Simulation summary

crystal; symmetry; method; remark; result
Ni2CoS3; P3m1; r2SCAN meta-GGA; -; heat of formation -0.43 eV/atom
tetragonal Ni3ZnGa2; P4/mmm; r2SCAN meta-GGA; -; "free-carrier plasma energy without interband screening 6.63 eV; minimum unscreened plasma energy over polarizations 6.42 eV; lowest plasmon frequency 15.40 eV; −Re(ε)/Im(ε) at a wavelength of 633 nm 0.34; solar absorptance at zero transmittance 38 %; luminous transmittance of a 10 nm thick film 42 %"
BaAg2Au4; I4/mmm; r2SCAN meta-GGA; -; avg. Im ε_inter for λ from 800 to 2500 nm 19
LaY2Pd2Al7; R-3m; r2SCAN meta-GGA; -; "mean Bader effective charge Q_B of La 1.47 e; mean Bader effective charge Q_B of Y 1.43 e; mean Bader effective charge Q_B of Pd -2.12 e; mean Bader effective charge Q_B of Al -0.01 e"
Ba2TbAg5S6; C2/m; r2SCAN meta-GGA; -; "density-of-states mass of conduction electrons 0.63 m₀; conduction-band effective DOS at 300 K 1.3e+19 cm⁻³; energy separation to the next conduction band 0.68 eV; hole effective mass m_h* 1.1 m₀; hole DOS effective mass 1.1 m₀; valence-band effective DOS at 300 K 3e+19 cm⁻³"
monoclinic SrPaCl6; C2/m; r2SCAN+rVV10; -; "minimum Pa–Cl interatomic distance 2.64 Å; minimum Sr–Cl interatomic distance 2.87 Å"
CuNiTeO6; P42nm; r2SCAN+U; -; "3d-projected electron count per Cu site in the occupied bands 8.9; centre of gravity of the occupied Cu 3d states with respect to the Fermi energy -4.85 eV; 3d-projected electron count per Ni site in the occupied bands 8.0; centre of gravity of the occupied Ni 3d states with respect to the Fermi energy -3.52 eV; 5s-projected electron count per Te site in the occupied bands 0.7; centre of gravity of the occupied Te 5s states with respect to the Fermi energy -10.18 eV"
orthorhombic YPdAu2; Pmmn; r2SCAN meta-GGA; -; "optical absorption per unit volume of a small spherical particle in water between 400 and 700 nm 18 μm²/μm³; optical absorption per unit volume of a small spherical particle in water between 700 and 1350 nm 6.2 μm²/μm³"
monoclinic V2WBr12; C2/m; r2SCAN+U+rVV10; -; V atomic magnetic moment μ(V) 1.86 Bohr magnetons
rhombohedral Sr2MgIr; R3m; r2SCAN+rVV10; -; "reflection dip wavelength λ_dip 510 nm; reflectance at the dip 42 %"
trigonal LaAgAu2Al2; P-3m1; r2SCAN meta-GGA; -; "Re(ε) at 633 nm -4.8; ε_2 at 633 nm 16"
monoclinic Zr3Rh4As4; Pm; HSE06 hybrid DFT; -; calculated electronic band gap 0.00 eV
tetragonal CaPd4Ge2; P4_2/mnm; r2SCAN meta-GGA; -; "Re(ε) at 633 nm -11; ε_2 at 633 nm 16"
Pd3CuTe; P21/m; r2SCAN meta-GGA; -; average volume per atom 15.9 Å3/atom
tetragonal ErCoC; P4_2/mmc; r2SCAN meta-GGA; metallic, and in good metals electrons carry most of the heat; "Pugh's ductility index (B/G) 2.04; longitudinal sound velocity 5.13 km s⁻¹; transverse sound velocity 2.80 km s⁻¹; average elastic wave velocity v_m 3.12 km s⁻¹; θ_D 379 K; minimum lattice thermal conductivity 0.99 W/mK"
orthorhombic Nb12PtSn3; Pmmm; r2SCAN meta-GGA; -; "imaginary part of the interband dielectric function at 0.5 eV 110; imaginary part of the interband dielectric function at 0.75 eV 74; imaginary part of the interband dielectric function at 1 eV 51; imaginary part of the interband dielectric function at 1.25 eV 42; imaginary part of the interband dielectric function at 1.5 eV 36; imaginary part of the interband dielectric function at 2 eV 30"
trigonal CoThI; P-3m1; r2SCAN+rVV10; -; "nearest-neighbour spacing d(Co–Co) 2.31 Å; minimum Co–Th interatomic distance 2.95 Å; minimum Th–I interatomic distance 3.30 Å"
ScRhGe; Ima2; r2SCAN meta-GGA; -; "⟨V_Bader⟩(Sc) 10.6 Å³; ⟨V_Bader⟩(Rh) 19.7 Å³; ⟨V_Bader⟩(Ge) 18.7 Å³"
monoclinic CrTi2F9; C2; r2SCAN+U; -; "rate of change of the band gap with pressure -23.9 meV/GPa; calculated band-gap deformation potential dE_g/d ln V 2.54 eV; calculated volume deformation potential of the minimum direct band gap 2.46 eV; d ln M/d ln V 0.13; bulk modulus (K) 106 GPa"
tetragonal La3ScIn4; P4/mmm; r2SCAN meta-GGA; -; compression modulus 55 GPa
tetragonal ZrTiZnAl; P4mm; r2SCAN meta-GGA; -; calculated electronic band gap 0.00 eV
triclinic C19H25NO8; P1; r2SCAN+rVV10; -; heat of formation -0.38 eV/atom
Sr2LaRh9; R-3m; r2SCAN meta-GGA; -; "optical absorption per unit volume of a small spherical particle in water between 400 and 700 nm 14 μm²/μm³; optical absorption per unit volume of a small spherical particle in water between 700 and 1350 nm 3.7 μm²/μm³"
rhombohedral PbTa2V2O11; R-3m; r2SCAN meta-GGA; -; "3d-projected electron count per V site in the occupied bands 2.9; occupied V 3d band center relative to the valence band maximum -3.02 eV; 2p-projected electron count per O site in the occupied bands 4.8; occupied O 2p band center relative to the valence band maximum -2.21 eV"